Computed values

AuIn2 [Fm-3m, no. 225], under uniaxial strain of +0.75% in the [111] direction / SCAN+rVV10 / mean density of states in a window of roughly ±0.2 eV centred on E_F: 0.282 states/eV per atom / mean Fermi velocity ⟨v_F⟩: 12.76 10⁵ m/s / energy relative to the unstrained structure: -1.217 meV/atom / longitudinal stress in uniaxial tension (+) or compression (−): -0.664 GPa